compound; system; method; remark; result
bare monoclinic HfO2(001); Si atom (bonded to H and 3 C, and to Hf of the surface) of intact adsorbed SiHMe3, coverage 0.95 per nm²; HSE06 ΔSCF on r²SCAN+rVV10 geometries; "not checked against measurements; the surface is metastable, as it has a lower form; at best metastable, as a reacted form is lower"; core-level Si 2p3/2 binding-energy shift (relative to Si bonded to H and 3 C in gaseous SiHMe3) 0.44 eV
4H-silicon carbide; (N_C + C_Si) complex, 4H polytype, charge 0, spin 1/2, on the hexagonal site of C and the quasi-cubic site of Si, about Cs symmetry, nucleus: C with 1 C at 1.57 Å and 3 Si at 1.90 to 1.95 Å, 1.57 Å from the atom with the most spin, mean of 2 alike; DD-PBE0 on HSE06 geometries; -; "carbon-13 contact hyperfine coupling -18.1 MHz; anisotropic ¹³C HFC A_aniso (A∥ = A_iso + 2A_aniso) 2.20 MHz; integrated spin magnetization in the atom's Voronoi volume 0.021 electrons"
wurtzite-type ZnO containing Ga at 4.17% of cation sites and charge-balancing cation vacancies at 2.08% of cation sites; stress-free, one quasi-random Zn45Ga2O48 cell, uniform polarization reversal through the layered hexagonal structure; PBEsol; -; spontaneous polarisation along c, taken as half the switched charge 85.1 μC/cm²
Mg on Al's site near the interface of amorphous Al2O3 on amorphous InGa3Zn2O8; 0.0 Å into the amorphous InGa3Zn2O8 from interface 1, at a site bonded to 5 O; TASK; "one site in one model; one charge is only metastable; the glass itself may hold the carrier; the same calculation in HSE06 missed its lab check"; (0/-1) charge transition level above the VBM of amorphous InGa3Zn2O8 -0.22 eV